We ran HSE06-D3//r2SCAN+rVV10 on TiF4 adsorbed on hydroxylated α-Al2O3(0001), with 15.3 bridging OH per nm² (coverage 0.73 per nm², intact) (remark: not checked against measurements) and found that its electronic adsorption energy ΔE_ads, exothermic negative is -1.28 eV.
When the gas-phase dissociative ionization e⁻ + InH2Me → InHMe⁺ + H + 2 e⁻ is calculated with PBE0-D3(BJ)//ωB97X-D3(BJ) (remark: not checked against measurements), the reaction threshold energy from thermochemistry at 0 K is 9.13 eV.
We ran r2SCAN on the nitrogen-on-oxygen substitutional defect in amorphous indium-gallium-zinc oxide (In:Ga:Zn molar ratio of 3:1:1) (at an O site originally bonded to Zn at 1.96 Å, Zn at 2.06 Å, In at 2.08 Å, Zn at 2.14 Å) (remark: a learned potential made the glass; not checked against measurements, and a related check on crystals missed; one site in one model; in a larger cell the conduction band may take its electrons) and found that its (+1/-1) charge transition level above the VBM is 1.16 eV.
When P21/c HfO₂ with 3.12% of the cations replaced by Ca, charge-balanced by O vacancies at 1.56% site concentration (clamped to the polar phase's (111) plane at 0% biaxial strain, in its own lowest orientation, one quasi-random Hf31CaO63 cell) is calculated with PBEsol (remark: not checked against measurements; the monoclinic phase is strongly distorted), the ΔE relative to the polar Pca2_1 film is 37.8 meV per formula unit.